According to PBE, CdMn₃Te₄ (P3̄m1) (ferromagnetic) has an average DOS within approximately ±0.4 eV of the Fermi level of 0.621 states/eV per atom, a DOS spin polarization near EF of -1.45 % and a maximum site-projected spin moment of 4.062 Bohr magnetons. At the WC level, Ni₈In₃Bi (P6̄m2) shows an average DOS within approximately ±0.4 eV of the Fermi level of 0.759 states/eV per atom. According to PBE, ZrTi₉Ge₆ (Amm2) (at a pressure of 6 GPa) has an average DOS within approximately ±0.4 eV of the Fermi level of 0.721 states/eV per atom. According to PBEsol, WMo₂N₃ (P3̄m1) has an average DOS within approximately ±0.4 eV of the Fermi level of 0.453 states/eV per atom and a relative energy vs. P6̄m2 ordering of -2.145 meV/atom. At the PBEsol+SOC level, HfNb₂TiSi₈ (Amm2) shows an average DOS within approximately ±0.4 eV of the Fermi level of 0.409 states/eV per atom. At the PBE level, Ta₃V₇C₆ (P6̄2m) shows an average DOS within approximately ±0.4 eV of the Fermi level of 0.565 states/eV per atom. At the PBEsol level, Ta₆O₁₃ (C2/m) (+2.4% (001) biaxial strain) shows an average DOS within approximately ±0.4 eV of the Fermi level of 0.279 states/eV per atom, a strain energy per atom of 19.30 meV/atom and an avg. in-plane stress (+ = tension) of 9.044 GPa. At the optB86b-vdW level, MnFeRh₂ (P4/mmm) shows an average DOS within approximately ±0.4 eV of the Fermi level of 0.960 states/eV per atom and a maximum site-projected spin moment of 3.258 Bohr magnetons. At the r²SCAN level, Mo₆SbS₈ (R3̄) (remark: doubtful) shows an average DOS within approximately ±0.4 eV of the Fermi level of 0.350 states/eV per atom. According to LDA, TiTaSi4 (P21/m) (+1% biaxial strain in the (001) plane) has an average DOS within approximately ±0.4 eV of the Fermi level of 0.407 states/eV per atom, a strain energy per atom of 2.490 meV/atom and an avg. in-plane stress (+ = tension) of 2.877 GPa. According to r²SCAN, TiV₂NbSi₈ (Pmm2) (-2% (001) biaxial strain) has an average DOS within approximately ±0.4 eV of the Fermi level of 0.433 states/eV per atom and an avg. in-plane stress (+ = tension) of -7.938 GPa. According to TPSS, Pb₃HfNb₂O₉ (Cmmm) (+1% (100) biaxial strain) has an average DOS within approximately ±0.4 eV of the Fermi level of 0.301 states/eV per atom. According to PBE, FeCoB₂ (Pmn2₁) has an average DOS within approximately ±0.4 eV of the Fermi level of 0.669 states/eV per atom, a DOS spin polarization near EF of -48.44 %, a maximum site-projected spin moment of 1.211 Bohr magnetons and a relative energy vs. P21/m ordering of -3.637 meV/atom. According to r²SCAN, Ni₆AuCu₂Sn₃ (Immm) (+1% (100) biaxial strain) has an average DOS within approximately ±0.4 eV of the Fermi level of 0.519 states/eV per atom. According to LDA, Ga₅SbSe₂Te₇ (P3m1) has an average DOS within approximately ±0.4 eV of the Fermi level of 0.399 states/eV per atom. At the LDA level, Au4Ga4S3Se5 (P3m1) shows an average DOS within approximately ±0.4 eV of the Fermi level of 0.445 states/eV per atom. According to r²SCAN, WMo₂ReTe₈ (Pmm2) has an average DOS within approximately ±0.4 eV of the Fermi level of 0.215 states/eV per atom. According to PBE, Ir₂CoNi₅Si₈ (Pm) (+1% uniaxial deformation along [010]) has an average DOS within approximately ±0.4 eV of the Fermi level of 0.321 states/eV per atom, a strain energy per atom of 0.338 meV/atom and a tension-positive uniaxial stress of 0.808 GPa. According to PBEsol, SnSi₂ (P3m1) (-1.2% (0001) biaxial strain) has an average DOS within approximately ±0.4 eV of the Fermi level of 0.177 states/eV per atom. At the SCAN level, Zr3TaSe8 (P2/m) (remark: doubtful: the average over energy may be far from the value at the Fermi level itself, and can even change the other way) shows an average DOS within approximately ±0.4 eV of the Fermi level of 0.266 states/eV per atom. According to PBE, WTi₃Se₂Te₆ (P3m1) (at the lattice parameters of WMo₃Se₂Te₆) has an average DOS within approximately ±0.4 eV of the Fermi level of 0.680 states/eV per atom. According to PBE, MgCr4O8 (F-43m) (+1% biaxial strain in the (001) plane, other dimensions held) has an average DOS within approximately ±0.4 eV of the Fermi level of 0.503 states/eV per atom, a DOS spin polarization near EF of 99.96 %, a maximum site-projected spin moment of 2.096 Bohr magnetons, a strain energy per atom of 1.965 meV/atom and an avg. in-plane stress (+ = tension) of 2.860 GPa. At the WC level, WCoSi (Pnma) (remark: doubtful: the average over energy may be far from the value at the Fermi level itself, and can even change the other way) shows an average DOS within approximately ±0.4 eV of the Fermi level of 0.690 states/eV per atom. At the r²SCAN level, Hg₂Sb₂Te₅ (P3̄m1) (ordered, space group P3̄m1, 29% unlike pairs) shows an average DOS within approximately ±0.4 eV of the Fermi level of 0.270 states/eV per atom.